Simulation summary

According to rev-vdW-DF2, Rb₃PSe₄ in I4̄3m, no. 217 has a calculated density of 3.70 g/cm^3 and an E_compound − E_competing phases of 47 meV atom⁻¹. At the r2SCAN+rVV10 level, Pb₂HgO₂I₂ in C2/m, no. 12 shows a calculated density of 8.31 g/cm^3, an E_compound − E_competing phases of -37 meV atom⁻¹ and a cohesive energy E_c of 3.10 eV atom⁻¹. At the r2SCAN+U level, Li12Fe4(HPO4)3(NO3)(PO4)4(OH) in P1 shows a calculated density of 3.05 g/cm^3 and an E_compound − E_competing phases of 108 meV atom⁻¹. According to r2SCAN+rVV10, Ba₈ZrTi₇O₂₄ in I4mm, no. 107 has a calculated density of 6.09 g/cm^3, an E_compound − E_competing phases of 4 meV atom⁻¹ and a cohesive energy E_c of 6.67 eV atom⁻¹. According to r2SCAN, V₆IrSi in F4₁32, no. 210 has a calculated density of 8.34 g/cm^3, an E_compound − E_competing phases of 1 meV atom⁻¹, a cohesive energy E_c of 5.51 eV atom⁻¹ and a total DOS at the Fermi energy of 0.76 per eV per atom. At the r2SCAN level, CaSnTe₂ in R3̄m, no. 166 shows a calculated density of 5.21 g/cm^3, an E_compound − E_competing phases of 47 meV atom⁻¹ and a cohesive energy E_c of 3.51 eV atom⁻¹. According to r2SCAN, Hf₂₄ZrSi₇O₆₄ in P4̄2m, no. 111 has a calculated density of 9.12 g/cm^3, an E_compound − E_competing phases of 65 meV atom⁻¹ and a cohesive energy E_c of 7.49 eV atom⁻¹. At the r2SCAN+rVV10 level, Y₃ReC₃ in Cmcm, no. 63 shows a calculated density of 6.97 g/cm^3, an E_compound − E_competing phases of -10 meV atom⁻¹, a cohesive energy E_c of 6.85 eV atom⁻¹ and a total DOS at the Fermi energy of 0.39 per eV per atom. At the r2SCAN level, molybdenum(III) oxide (Mo₂O₃) in R3̄c, no. 167 shows a calculated density of 7.62 g/cm^3, an E_compound − E_competing phases of 27 meV atom⁻¹, a cohesive energy E_c of 5.81 eV atom⁻¹ and a total DOS at the Fermi energy of 0.13 per eV per atom. At the r2SCAN0 level, Ca7Hg(O2)8 in P1 shows a calculated density of 4.10 g/cm^3 and an E_compound − E_competing phases of 99 meV atom⁻¹. At the r2SCAN level, BaSi₂O₂N₂ in Pbcn, no. 60 shows a calculated density of 4.53 g/cm^3, an E_compound − E_competing phases of -5 meV atom⁻¹ and a cohesive energy E_c of 6.09 eV atom⁻¹. At the r2SCAN level, Hf4NiRh in F-43m shows a calculated density of 13.12 g/cm^3, an E_compound − E_competing phases of -2 meV atom⁻¹, a cohesive energy E_c of 6.46 eV atom⁻¹ and a total DOS at the Fermi energy of 0.99 per eV per atom. At the r2SCAN+rVV10 level, zirconium dodecaboride (ZrB₁₂) in Fm3̄m, no. 225 shows a calculated density of 3.64 g/cm^3, an E_compound − E_competing phases of 16 meV atom⁻¹, a cohesive energy E_c of 6.51 eV atom⁻¹ and a total DOS at the Fermi energy of 0.10 per eV per atom. Measurements on it find a density of 3.63 g/cm³ (cubic). According to r2SCAN, diniobium carbide (Nb₂C) in Fd3̄m, no. 227 has a calculated density of 7.73 g/cm^3, an E_compound − E_competing phases of 129 meV atom⁻¹, a cohesive energy E_c of 7.29 eV atom⁻¹ and a total DOS at the Fermi energy of 0.97 per eV per atom. In experiments on Nb2C (L'3 type, P63/mmc), the density is 7.791 g/cm³ (X-ray density). In experiments on Nb2C (hexagonal, P63/mmc), the cohesive energy is 8.1 eV per atom (atomization energy from thermochemical data at 298 K). According to r2SCAN, Cu₂GaBS₄ in I4̄, no. 82 has a calculated density of 4.29 g/cm^3, an E_compound − E_competing phases of 9 meV atom⁻¹ and a cohesive energy E_c of 4.13 eV atom⁻¹. At the r2SCAN level, BeCN₂ in I4̄m2, no. 119 shows a calculated density of 2.15 g/cm^3, an E_compound − E_competing phases of 57 meV atom⁻¹ and a cohesive energy E_c of 5.78 eV atom⁻¹.